With PBEsol, we obtain for the (11-20) facet of rhombohedral Cs2HF in R-3m (6.5 Å thick film) an electron affinity of 0.76 eV.
With revPBE+D3(BJ), we obtain for a two-dimensional crystal of monoclinic CuAgI2 in P21/m (2L) an electron affinity of 3.21 eV.
With r2SCAN, we obtain for the (100) facet of matlockite-type BaFCl in P4/nmm (4.3 Å thick film) an electron affinity of 1.18 eV.
Calculations on the (110) facet of orthorhombic ordered Ge0.5Si0.5O2 in C2221 (5.1 Å thick film) with PBE yield an electron affinity of 4.33 eV.
With HSE06, we obtain for the (11-20) surface of In2GaPAs2 in P3m1 (8.3 Å film) an electron affinity of 3.62 eV.
Calculations on a sheet of BiSb3Te6 with PBEsol yield an electron affinity of 4.36 eV.
Calculations on the (11-20) surface of wurtzite BeTe in P63mc (16.0 Å film) with PBE yield an electron affinity of 3.04 eV.
Calculations on the (100) facet of orthorhombic ordered GaAs0.8Sb0.2 in Imm2 (8.1 Å thick film) with PBE0@PBE yield an electron affinity of 3.39 eV.
With r2SCAN, we obtain for the (010) facet of monoclinic Ge2ScSbTe5 in Cm (5.9 Å thick film) an electron affinity of 3.63 eV.
Calculations on the (001) surface of ScAlO3 in C2/m (11.5 Å film) with PBE yield an electron affinity of 3.08 eV.
Calculations on the (11-20) facet of trigonal ordered Cd0.5Hg0.5S in P3m1 (4.2 Å thick film) with PBEsol yield an electron affinity of 4.00 eV.
With PBE, we obtain for the (11-20) surface of Ga2Al2Sb3As in R3m (8.7 Å film) an electron affinity of 3.96 eV.